Computed values

a learned potential, on a structure that the potential relaxed and DFT didn't predicts that scandium beryllium hydride (ScBe₂H) [P4/nmm, #129] has an equilibrium volume V0 from ML force field relaxation only (no DFT relaxation) of 10.26 A^3/atom, a ΔEf with both energy and relaxation from an ML potential instead of DFT of -0.248 eV/atom and an energy relative to competing phases from a machine-learning potential, on a geometry optimized with the potential but not with DFT of 134 meV/atom.
GGA-PBEsol predicts that lead zirconium sulfide (PbZrS₃) [Pnma, #62] has an E_form of -1.14 eV/atom.